DFT results

N2O adsorbed on Ru(0001) precovered with 2.9 tmm per nm², 1.02 nm² cell, tmm: trimethylenemethane by rev-vdW-DF2 (remark: this method missed its lab check on clean surfaces; an adsorbed state may be short-lived) → ΔΔE_ads vs. clean surface (positive = weaker binding) 0.16 eV